First-principles data

IrMg2Si2 in P4/mbm, (100)-oriented surface, 15.5 Å film | MS1 | density of states within about 0.2 eV of the Fermi level: 0.357 states/eV per atom
Zr2Hf3C2N3 in I4mm, (110)-oriented surface, 9.1 Å film | r²SCAN | density of states within about 0.2 eV of the Fermi level: 0.188 states/eV per atom
AgCu2Al in P4mm, (110) surface, 4.3 Å film | GAM | density of states within about 0.2 eV of the Fermi level: 0.557 states/eV per atom
SnSc2N, thin film exposing the (11-20) face, about 10 Å thick (on the ordered crystal's own axes), with Al for the outermost Sc | WC | density of states within about 0.2 eV of the Fermi level: 0.373 states/eV per atom
ScLaC in Pmmn, (010)-oriented surface, 4.6 Å film | r²SCAN | density of states within about 0.2 eV of the Fermi level: 1.026 states/eV per atom
Ru2O5 in C2/m | r²SCAN | density of states within about 0.2 eV of the Fermi level: 0.353 states/eV per atom
GaZn3Sr3 in P-1, (001)-oriented surface, 14.6 Å film | MS0 | density of states within about 0.2 eV of the Fermi level: 0.677 states/eV per atom
WV2Si2 in P4/mbm, (100)-oriented surface, 19.3 Å film | r²SCAN | density of states within about 0.2 eV of the Fermi level: 0.687 states/eV per atom
ScGeTe, thin film exposing the (100) face, about 10 Å thick (on the ordered crystal's own axes), with Se for the outermost Te | r²SCAN (remark: doubtful: this method may have relaxed the cell to another structure than the given one) | density of states within about 0.2 eV of the Fermi level: 0.397 states/eV per atom
Sc2PdSi2, (100) film, about 13 Å thick (on the ordered crystal's own axes), with Mg for the outermost Sc | rev-vdW-DF2 | density of states within about 0.2 eV of the Fermi level: 0.549 states/eV per atom
CuNi in Pnma, (100)-oriented surface, 3.5 Å film | HSE06 | density of states within about 0.2 eV of the Fermi level: 0.227 states/eV per atom | spin polarisation near the Fermi level: -15.99 % | largest spin moment on one atom: 0.938 μB
Zn2AgY3Mg3 in P-62m, (10-10)-oriented surface, 12.9 Å film | r²SCAN | density of states within about 0.2 eV of the Fermi level: 0.950 states/eV per atom
PtAu5Ag4 in P4/mmm, (101) surface, 11.3 Å film | N12 (remark: doubtful) | density of states within about 0.2 eV of the Fermi level: 0.419 states/eV per atom
PtIrLaSi2 in P4/nmm, (100)-oriented surface, 4.2 Å film | r²SCAN | density of states within about 0.2 eV of the Fermi level: 0.811 states/eV per atom
Zr3Ir2AuAl3 in P-62m, (10-10) surface, 6.3 Å film | HSE06 | density of states within about 0.2 eV of the Fermi level: 0.647 states/eV per atom
CoRuSc2 in Fm-3m, (110)-oriented surface, 4.4 Å film | WC | density of states within about 0.2 eV of the Fermi level: 1.524 states/eV per atom | spin polarisation near the Fermi level: -57.58 % | largest spin moment on one atom: 0.801 μB